AgAl5 [P2/m], (001) surface, 6.9 Å film
functional: PBE+D3(BJ)
vacuum work function: 4.3 eV

HgAg3 [Pm-3m]
functional: LDA
ΔHf: 0.0 eV/atom

Pt4ZrHf3Ge4 [P-43m]
functional: HSEsol
remark: doubtful: it includes the strain energy of another functional's geometry
mixing enthalpy with respect to F-43m ZrPtGe and F-43m HfPtGe: -0.282 meV/atom

ordered Ta0.5Nb0.5Ru (110) [P4/mmm], 8.7 Å film
functional: PBE
⟨dNN⟩: 2.653 Å
slab thickness between the outermost nuclei: 6.718 Å
min. internuclear distance: 2.577 Å